Formula, System, Functional, "Indium-chlorine distance in the transition-state geometry, for the bond that forms [Å]", "Oxygen-hydrogen distance in the transition-state geometry, for the bond that forms [Å]", "Phosphorus-hydrogen distance in the transition-state geometry, for the bond that forms [Å]", Cl-H separation at the saddle point (bond broken in the reaction) [Å], O-H separation at the saddle point (bond broken in the reaction) [Å], Lower-bound estimate of the imaginary harmonic frequency at the transition state [cm⁻¹]
"InP(100)-(2×2), ending in P dimers with one H each", "etch step *In + *PH + HCl(g) + H2O(g) → *In-Cl + *PH-H + H2O(g) (HCl splitting its H-Cl bond over In and PH, with H2O as the proton's relay), 1.39 nm² cell", r2SCAN+rVV10, 2.80, 1.06, 1.89, 1.79, 1.11, 154